DFT results

## O8 Sc1 Ta2 Y1 in P2, #3, hafnium on the scandium site (Hf<sub>Sc</sub>), substitution level 1/4
GGA-PBE results
remark: doubtful: the moment doesn't fit the electron count, so bands are partly filled on this k-mesh
cell spin magnetic moment: 0.573 μ_B
highest spin magnetic moment among all atomic sites: 0.035 μ_B